Calculated properties

Crystal  Symmetry  Case  Theory  Remark  Result
V₉Ir  No. 12  (100) slab, 12.0 Å film  DFT (LDA)  -  density of states within about 0.2 eV of the Fermi energy 1.340 states/eV per atom
Pt₄Pd₅Zn₄  -  slab model of the (110) surface, about 14 Å thick (on the ordered crystal's own axes), with Au for the outermost Pt  optB88-vdW  -  density of states within about 0.2 eV of the Fermi energy 0.477 states/eV per atom
HfTiCu3  P4/nmm  (100) surface, 9.5 Å film  hybrid DFT (HSE06)  -  density of states within about 0.2 eV of the Fermi energy 0.411 states/eV per atom
Mg₄CuZn  No. 97  (100) slab, 16.4 Å film  HSE12s  doubtful  density of states within about 0.2 eV of the Fermi energy 0.381 states/eV per atom
ordered Ba₀.₅Sr₀.₅CuSi  No. 164  (11-20) slab, 8.2 Å film  DFT (r2SCAN)  -  density of states within about 0.2 eV of the Fermi energy 0.809 states/eV per atom
Ca₅Au₄In  No. 123  (110) slab, 10.1 Å film  DFT (r2SCAN)  -  density of states within about 0.2 eV of the Fermi energy 0.626 states/eV per atom
TiPd₂Sn  No. 139  (100) slab, 6.4 Å film  DFT (r2SCAN)  -  density of states within about 0.2 eV of the Fermi energy 0.998 states/eV per atom
YCo2In  Pmma  (001) surface, 7.1 Å film  DFT-PBEsol  -  density of states within about 0.2 eV of the Fermi energy 1.345 states/eV per atom; spin polarisation in the vicinity of the Fermi level -44.53 %; highest spin moment of any atom 1.320 μB
InSn₂  No. 139  (001) slab, 7.4 Å film  LDA+SOC  doubtful  density of states within about 0.2 eV of the Fermi energy 0.689 states/eV per atom
InAu₂Sb  No. 59  (100) slab, 4.4 Å film  r²SCAN+rVV10  -  density of states within about 0.2 eV of the Fermi energy 0.644 states/eV per atom
Sc₅BiTe₄  No. 71  (010) slab, 8.8 Å film  hybrid DFT (HSE06)  -  density of states within about 0.2 eV of the Fermi energy 0.445 states/eV per atom
ZrPd₆Au₂  No. 12  (100) slab, 8.4 Å film  DFT-PBEsol  -  density of states within about 0.2 eV of the Fermi energy 0.656 states/eV per atom
B19 TiAu  No. 51  (100) slab, 9.2 Å film  hybrid DFT (HSE06)  -  density of states within about 0.2 eV of the Fermi energy 0.523 states/eV per atom; spin polarisation in the vicinity of the Fermi level 4.18 %; highest spin moment of any atom 1.319 μB
V₂Pt₃  No. 139  -  HSEsol  -  density of states within about 0.2 eV of the Fermi energy 0.463 states/eV per atom
orthorhombic perovskite NaOsO₃  -  (100) slab, 10.7 Å film  DFT (r2SCAN)  doubtful  density of states within about 0.2 eV of the Fermi energy 0.283 states/eV per atom
TiBi2  -  (101) film, about 9 Å thick, with As for the outermost Bi  DFT (r2SCAN)  -  density of states within about 0.2 eV of the Fermi energy 0.636 states/eV per atom
Mg₃HfNi₄  No. 123  (110) slab, 6.5 Å film  HISS  doubtful  density of states within about 0.2 eV of the Fermi energy 0.296 states/eV per atom
MgHfAs₂  No. 166  (10-10) slab, 6.6 Å film  DFT (LDA)  -  density of states within about 0.2 eV of the Fermi energy 0.413 states/eV per atom
Ta₂NbSiC₄  No. 156  (11-20) slab, 4.9 Å film  SOGGA  -  density of states within about 0.2 eV of the Fermi energy 0.228 states/eV per atom
BaAg₂BSe₄  No. 121  (100) slab, 10.2 Å film  hybrid DFT (HSE06)  -  density of states within about 0.2 eV of the Fermi energy 0.289 states/eV per atom
Hf₄AlP  No. 124  (101) slab, 8.2 Å film  DFT-PBEsol  -  density of states within about 0.2 eV of the Fermi energy 0.839 states/eV per atom
V₂Sn  No. 139  (110) slab, 4.6 Å film  DFT (r2SCAN)  -  density of states within about 0.2 eV of the Fermi energy 1.472 states/eV per atom
SrLa₂  No. 164  -  HSE12s  -  density of states within about 0.2 eV of the Fermi energy 1.154 states/eV per atom; mean carrier speed at the Fermi energy 2.631 10⁵ m/s
ScRhAs  No. 189  (10-10) slab, 11.4 Å film  hybrid DFT (HSE06)  -  density of states within about 0.2 eV of the Fermi energy 0.508 states/eV per atom
Pt2B  -  (010) film, about 8 Å thick, with Ni for the outermost Pt  DFT (r2SCAN)  -  density of states within about 0.2 eV of the Fermi energy 0.455 states/eV per atom
La₃B₄  No. 71  (100) slab, 7.9 Å film  DFT-PBEsol  -  density of states within about 0.2 eV of the Fermi energy 0.661 states/eV per atom
Rb  I4/mmm  -  LDA+SOC  -  density of states within about 0.2 eV of the Fermi energy 0.930 states/eV per atom; mean carrier speed at the Fermi energy 7.221 10⁵ m/s
Sc₅MoN₆  No. 12  (010) slab, 4.7 Å film  rev-vdW-DF2  -  density of states within about 0.2 eV of the Fermi energy 0.523 states/eV per atom
Ni2SeTe2  P-1  (100) surface, 10.9 Å film  hybrid DFT (HSE06)  -  density of states within about 0.2 eV of the Fermi energy 0.392 states/eV per atom
YTaAl  P4/nmm  (100) surface, 10.1 Å film  vdW-DF  -  density of states within about 0.2 eV of the Fermi energy 1.024 states/eV per atom
TiCoGe  Pnma  (100) surface, 12.3 Å film  hybrid DFT (HSE06)  -  density of states within about 0.2 eV of the Fermi energy 0.231 states/eV per atom
Ni₂AgIn₂  -  slab model of the (11-20) surface, about 9 Å thick  BEEF-vdW  -  density of states within about 0.2 eV of the Fermi energy 0.621 states/eV per atom